Simulation summary

Crystal  Space group  System  Theory  Remark  Result
AlCuAgNi  No. 216  -  EAM (force field)  -  average volume per atom 14.3 Å³ per atom
Ga<sub>6</sub>P<sub>4</sub>AsSb  No. 8  -  revPBE  -  computed band-gap energy 0.23 eV
AgPt2ScO4  Immm  -  MACE-MPA-0 (machine-learned potential)  doubtful: it relaxed to a cell whose proportions differ from the given one's by over 8%  average volume per atom 12.6 Å³ per atom
Ir5B4  P63/mmc  +3% biaxial strain in the (0001) plane, other dimensions held  DFT-PBEsol  -  mean nearest-neighbour distance 2.180 Å; d<sub>min</sub>(B–first shell) 2.109 Å; longest B–neighbour distance in the first coordination sphere 2.507 Å